Calculated properties

Task: estimate the r²SCAN+rVV10 result for GaAlN2 in P3m1.
Answer: magnetic moment 0.00 μB/atom

Q: What does r²SCAN+rVV10 give for YAlS3 in Ama2?
A: The magnetic moment is 0.00 μB/atom.

Q: What does r2SCAN meta-GGA give for yttrium nickel borocarbide (YNi2B2C) in I4/mmm?
A: The magnetic moment is 0.00 μB/atom.

Task: estimate the r²SCAN+rVV10 result for Rb2InGaTe4 in I-42m.
Answer: magnetic moment 0.00 μB/atom

Q: What does r2SCAN meta-GGA give for Ga4Bi3Sb in I-42m?
A: The magnetic moment is 0.00 μB/atom.

Task: estimate the r2SCAN meta-GGA result for Rb2Si4O9 in P21/m.
Answer: magnetic moment 0.00 μB/atom

Task: estimate the r²SCANh result for In18O19 in Imm2.
Answer: magnetic moment 0.00 μB/atom

Task: estimate the r2SCAN meta-GGA result for V3MoN4 in P-4m2.
Answer: magnetic moment 0.00 μB/atom

Q: What does DFT (PBEsol) give for Mg6Au3Sn in P4/mmm?
A: The magnetic moment is 0.00 μB/atom.

Q: What does r2SCAN meta-GGA give for Sc2ZnB6 in P6/mmm?
A: The magnetic moment is 0.00 μB/atom.

Task: estimate the r2SCAN meta-GGA result for MgSnBi2 in I-42d.
Answer: magnetic moment 0.00 μB/atom

Q: What does DFT (PBEsol) give for Mg3Hf2N4 in R-3m?
A: The magnetic moment is 0.00 μB/atom.

Q: What does r2SCAN meta-GGA give for RbNaMgSb in P4/nmm?
A: The magnetic moment is 0.00 μB/atom.

Q: What does r2SCAN meta-GGA give for Ti2V3C5 in C2/m?
A: The magnetic moment is 0.00 μB/atom.

Q: What does r2SCAN meta-GGA give for Ag2CdSnSe4 in P2/m?
A: The magnetic moment is 0.00 μB/atom.

Q: What does r2SCAN meta-GGA give for Ti6Ru3Os3AsP5 in P31m?
A: The magnetic moment is 0.00 μB/atom.

Q: What does r2SCAN meta-GGA give for Zr3ON3 in I-43m?
A: The magnetic moment is 0.00 μB/atom.

Task: estimate the r2SCAN meta-GGA result for TiSn3O6 in R3.
Answer: magnetic moment 0.00 μB/atom

Q: What does r²SCAN+U give for V2W3O14 in Pmmn?
A: The magnetic moment is 0.00 μB/atom.

Q: What does r²SCAN0 give for HoLuF6 in Fm-3m (remark: 4f moments left out)?
A: The magnetic moment is 0.00 μB/atom.

Task: estimate the r2SCAN meta-GGA result for Pt2Cu in P63/mmc.
Answer: magnetic moment 0.00 μB/atom

Q: What does r²SCAN+rVV10 give for Sc4SbTe3 in Pm-3m?
A: The magnetic moment is 0.00 μB/atom.

Q: What does r²SCAN+U give for Lu3BiMo2O12 in P-1?
A: The magnetic moment is 0.00 μB/atom.

Q: What does r2SCAN meta-GGA give for V2NH in R-3m?
A: The magnetic moment is 0.00 μB/atom.

Task: estimate the r2SCAN meta-GGA result for Ti7N6 in R-3.
Answer: magnetic moment 0.00 μB/atom

Task: estimate the r²SCANh result for ZnAsP in Pna21.
Answer: magnetic moment 0.00 μB/atom

Q: What does optB86b-vdW give for InSbS3 in P21/m?
A: The magnetic moment is 0.00 μB/atom.

Task: estimate the r2SCAN meta-GGA result for Ba4Pt11In in R3m.
Answer: magnetic moment 0.00 μB/atom

Task: estimate the r2SCAN meta-GGA result for Ca4CrV3O12 in P-1 (remark: the magnetic order is undecided).
Answer: magnetic moment 0.05 μB/atom

Q: What does r²SCAN+rVV10 give for Sb2OSe2 in C2/m?
A: The magnetic moment is 0.00 μB/atom.

Q: What does r2SCAN meta-GGA give for LuMgHf2N4 in Imma?
A: The magnetic moment is 0.00 μB/atom.

Task: estimate the r²SCAN+U result for CaMn4O5 in P-1.
Answer: magnetic moment 0.00 μB/atom